First-principles data

r2SCAN run on KBaHfWO₆ (F4̄3m), (211)-oriented surface finished: γ_surf = 1.4 J m⁻²
r2SCAN run on RbBa2La18Cu32Au6 (R-3m) finished: density ρ = 7.38 g cm⁻³, cohesive energy Ec = 4.04 eV/atom, electronic density of states at the Fermi level N(EF) = 0.642 per eV per atom